{"compound": "a-HfO2 on a-SiO2", "system": "interstitial H (charge +1; 1.3 Å into the amorphous HfO2 from the interface; nearest its centre are H at 0.0 Å, O at 1.0 Å and O at 2.4 Å) in a stack", "method": "PBEsol on HSE06 geometries", "remark": "atoms' shifts narrowly missed their lab check; one small model of the interface; includes a wider rearrangement of the stack", "defect-induced O 1s core-level binding energy shift (initial-state approximation, mean of 2 atoms at 3.1 Å from the defect centre, higher-valued of 2 groups there) [eV]": 0.31, "Si 2p ΔBE due to the defect (initial state, single atom, r = 3.1 Å from the defect centre) [eV]": 0.34, "O 1s ΔBE due to the defect (initial state, single atom, r = 3.2 Å from the defect centre) [eV]": 0.30, "Si 2p ΔBE due to the defect (initial state, single atom, r = 3.3 Å from the defect centre) [eV]": 0.32, "Hf 4f ΔBE due to the defect (initial state, single atom, r = 3.3 Å from the defect centre) [eV]": 0.08, "defect-induced O 1s BE shift without final-state effects (mean of 2 atoms 3.3 Å from the defect center) [eV]": 0.21}